First-principles data

Calculations on N on O's site with added F near the interface of amorphous Al2O3 on amorphous InGaZnO4 (2.5 Å into the amorphous InGaZnO4 from interface 1) with HISS (remark: one site in one model; includes a wider rearrangement of the stack; not checked against measurements) yield an energy gain on capture of a free F atom (positive if bound) without change of the charge state +1 of 4.15 eV.

With r2SCAN, we obtain for a Si dangling bond (backed by two Si and one O) with added F near the interface of SiO2 on Si(001) (model 3) (in the silicon, 0.8 Å away from interface 2) (remark: one site in one model; the site was built around H, so may be tight; a lower structure may be missing; not checked against measurements) an energy gain on capture of a free F atom (positive if bound) without change of the charge state 0 of 5.84 eV, an energy required to remove F as a free atom with E_F at the top of the Si valence band of 5.56 eV, a fluorine binding energy referenced to the free atom for a Fermi level in the middle of the silicon band gap (positive when bound) of 5.84 eV and a binding energy E_b with respect to a free F atom (E_F at the Si CBM, E_b > 0 if bound) of 5.84 eV.